First-principles data

PBE predicts that a neutral Ti vacancy (V(Ti)) in KLaTi2O6 (space group P4/mmm) (vs. pure elements, 40 atoms/cell) has a ΔEf of 14.4 eV.
SCAN gives a neutral Sb vacancy (V(Sb)) in alpha-trimagnesium diantimonide (45-atom simulation cell, Sb-rich chemical potentials) (remark: doubtful: it includes the strain energy of another functional's geometry) a ΔEf of 2.6 eV.